Calculated properties

Q: What does PBE0-D3(BJ)/SMD//B3LYP-D4 give for water-induced Si–O bond scission in aqueous Si(OSiH₃)₃-OH (a molecular model of SiO₂) (pure water, 3 explicit water molecules added, via the associative pathway) (remark: this method missed its lab check)?
A: The Gibbs energy barrier at 25 °C (largest rise from the reactants or any minimum reached first) is 77.0 kJ/mol and the log10 of the Eyring rate per bond in s⁻¹ (25 °C, in pure water) is -0.7.